First-principles data

crystal	space group	case	method	formation energy [eV per atom]
orthorhombic Zn2BeO3	No. 44	-	r2SCAN	-2.0
rhombohedral TiMo2C3	No. 166	-	r2SCAN	-0.4
cubic Ag3CuI4	No. 215	-	r2SCAN+rVV10	-0.2
orthorhombic MgMnTi3O8	No. 31	-	r2SCAN+U	-3.0
orthorhombic Sc3InO2	No. 59	-	r2SCAN	-2.3
cubic Yb2FeH6	No. 225	-	r2SCAN	-0.6
tetragonal Ba5ZrNb3O13	No. 107	-	r2SCAN	-3.2
trigonal Cd3PI2	No. 164	-	r2SCAN+rVV10	-0.3
rhombohedral Ti2NbCN2	No. 160	-	r2SCAN	-1.5
rhombohedral LiSr4CeCd4As7	No. 160	NSP calculation	r2SCAN	-1.0
Na2SnS2F2	R-3m	-	r2SCAN	-1.8
monoclinic Cu2MgS3	No. 9	-	r2SCAN	-0.7
monoclinic Na4Bi2O	No. 10	-	optB88-vdW	-0.8
tetragonal MgGaAl2	No. 123	-	r2SCAN+rVV10	0.0
tetragonal CoPt8	No. 139	-	r2SCAN	-0.1
monoclinic K3SmI6	No. 14	-	r2SCAN+rVV10	-1.7
SrGaC3	P6/mmm	-	r2SCAN	-0.3
BeSiS3	P-42m	-	r2SCAN	-0.9
triclinic Pb2Ti3SnW3O18	No. 2	-	r2SCAN	-2.5
monoclinic KTlSc4Te8	No. 12	-	PBEsol	-1.0
cubic CaIrP	No. 198	-	r2SCAN	-1.1
orthorhombic Cu2BeSiS4	No. 31	-	r2SCAN	-0.7
hexagonal MgReC2	No. 194	-	r2SCAN	0.3
rhombohedral LiSbO3	No. 161	-	r2SCAN	-1.8